{"formula": "a Si dangling bond (backed by two Si and one O) near the interface of SiO2 on Si(001) (model 3)", "case": "0.7 Å into the Si from interface 2, total charge -1, reaction: Si-H → H in one of that atom's back bonds", "xc": "HISS", "remark": "one path at one site in one model; a carrier stays in the bands, so the reacting atoms have another charge; the same calculation in HSE06 missed its lab check", "forward activation energy [eV]": 2.17, "Ea,rev [eV]": 0.11, "reaction energy [eV]": 2.07}
{"formula": "Ge DB (Ge_2Si back-bonded) near SiO2/relaxed Si0.25Ge0.75(001)", "case": "0.5 Å into the Si0.25Ge0.75 from interface 2, total charge 0, reaction: Ge• + HCl → Ge-Cl + H", "xc": "r2SCAN meta-GGA", "remark": "one path at one site in one model; the released atom ends up bonded, not free; the climb out of an intermediate well exceeds this barrier; more than one step, with one saddle converged; the reactants have a lower arrangement; not checked against measurements", "forward activation energy [eV]": 0.15}
{"formula": "a Ga dangling bond (backed by two As and one O) near the interface of Al2O3 on cation-terminated In0.5Ga0.5As(001)", "case": "0.5 Å into the In0.5Ga0.5As from interface 2, the lower cation-terminated (001) face of In0.5Ga0.5As against Al2O3, total charge 0, reaction: Ga-Cl + H2O → Ga-OH + HCl", "xc": "RPBE", "remark": "one path at one site in one model; not checked against measurements", "forward activation energy [eV]": 1.76, "Ea,rev [eV]": 0.03, "reaction energy [eV]": 1.73}
{"formula": "O-vacancy defect near the interface between Al2SiO5 and GaN(0001)", "case": "3.0 Å into the amorphous Al2SiO5 from interface 1, the Ga face, (0001), of GaN against Al2SiO5, total charge 0, reaction: the O vacancy + H2 → 2 H on its cations", "xc": "HISS", "remark": "one path at one site in one model; may include a change elsewhere in the stack; not checked against measurements", "forward activation energy [eV]": 0.82, "Ea,rev [eV]": 1.49, "reaction energy [eV]": -0.67}
{"formula": "regular Si-N bond close to the interface between nitrided SiO2 and polar-face 4H-SiC", "case": "0.3 Å into the amorphous SiO2 from interface 1, the Si face, (0001), of 4H-SiC against nitrided SiO2, total charge 0, reaction: Si-N + NH3 → Si-NH2 + H-N", "xc": "r2SCAN meta-GGA", "remark": "one path at one site in one model; more than one step, with one saddle converged; not checked against measurements", "forward activation energy [eV]": 3.03, "Ea,rev [eV]": 0.83}
{"formula": "O vacancy near the interface of monoclinic-phase HfO2(001) on an amorphous SiO2 layer", "case": "0.8 Å into the monoclinic HfO2 from interface 2, total charge +2, reaction: H in the O vacancy + H on a nearby anion → the vacancy + H2", "xc": "HSE06 hybrid DFT", "remark": "one path at one site in one model; not checked against measurements", "forward activation energy [eV]": 1.24, "Ea,rev [eV]": 0.06, "reaction energy [eV]": 1.18}
{"formula": "O vacancy near the SiO2/GaN interface, polar faces of GaN", "case": "3.0 Å into the amorphous SiO2 from interface 1, the Ga face, (0001), of GaN against SiO2, total charge 0, reaction: among the atoms of Si-Si + a free H atom, a step that breaks Ga-O and forms Si-H", "xc": "HISS", "remark": "one path at one site in one model; a more direct path may be much lower; the start was held apart, and is no minimum; a doubtful saddle; no saddle lies above both ends; not checked against measurements", "forward activation energy [eV]": 0.00}
{"formula": "an O vacancy near the interface of amorphous Al2O3 on monolayer WSe2", "case": "1.7 Å into the amorphous Al2O3 from interface 1, total charge +2, reaction: H in the O vacancy + H on a nearby anion → the vacancy + H2", "xc": "HISS", "remark": "one path at one site in one model; may include a change elsewhere in the stack; a higher saddle may be missing; more than one step, with one saddle converged; the reactants have a lower arrangement; not checked against measurements", "forward activation energy [eV]": 1.14}
{"formula": "regular Si–O bond near the interface between amorphous SiO2 and amorphous Al2O3 on top of it", "case": "0.4 Å into the amorphous Al2O3 from interface 1, total charge 0, reaction: Si-O + H2O → Si-OH + H-O", "xc": "RPBE", "remark": "one path at one site in one model; not checked against measurements", "forward activation energy [eV]": 2.55, "Ea,rev [eV]": 2.10, "reaction energy [eV]": 0.45}
{"formula": "Ge3≡Ge• dangling bond near the GeO2/Ge(001) interface", "case": "1.5 Å into the Ge from interface 2, total charge 0, reaction: Ge• + HF → Ge-F + H", "xc": "HSE06 hybrid DFT", "remark": "one path at one site in one model; the released atom ends up bonded, not free; not checked against measurements", "forward activation energy [eV]": 1.63, "Ea,rev [eV]": 0.47, "reaction energy [eV]": 1.16}
{"formula": "V_O near the Al2O3/4H-SiC(0001) interface", "case": "5.4 Å into the amorphous Al2O3 from interface 1, the Si face, (0001), of 4H-SiC against Al2O3, total charge +1, reaction: H in the O vacancy → the vacancy + H on a nearby anion", "xc": "HSE06 hybrid DFT", "remark": "one path at one site in one model; not checked against measurements", "forward activation energy [eV]": 2.26}
{"formula": "SiO2/Si0.75Ge0.25(001) interface with the Si0.75Ge0.25 strained to Si", "case": "Si dangling bond (backed by two Si and one Ge, a centre of the Pb family) near the interface, 0.9 Å into the Si0.75Ge0.25 from interface 1, total charge +1, reaction: Si-H → H in one of that atom's back bonds", "xc": "HSE06 hybrid DFT", "remark": "one path at one site in one model; a carrier stays in the bands, so the reacting atoms have another charge; this method missed its lab check", "forward activation energy [eV]": 1.69, "Ea,rev [eV]": 0.06, "reaction energy [eV]": 1.63}